Calculated properties

With DFT-r2SCAN, we obtain for Ta2AsP [Imm2] (biaxial ε_∥ = -2%, (001) plane) a density of states within about 0.2 eV of the Fermi level of 0.118 states/eV per atom, an energy relative to the unstrained cell of 16.16 meV/atom and a mean in-plane stress, positive in tension of -7.889 GPa.

With DFT (LDA), we obtain for 1T-PdSe2 [P-3m1] a density of states within about 0.2 eV of the Fermi level of 0.427 states/eV per atom and an energy relative to the Pbca structure of -40.81 meV/atom.